Simulation summary

Experiment gives LuAlO3 (Pnma) a density of 8.34 g/cm³ (perovskite, single crystal). At the r²SCAN level, orthorhombic LuAP shows a density of 8.34 g cm⁻³, a decomposition energy ΔEd (compound minus competing phases) of 9 meV atom⁻¹ and an atomization energy per atom of 6.87 eV per atom.
According to the study of adsorption in HSE06 (starting from r²SCAN's structures), the (100) surface of FeGa3O6 (space group P21/m) (slab: large) has an OH adsorption energy (HSE06) of 2.52 eV.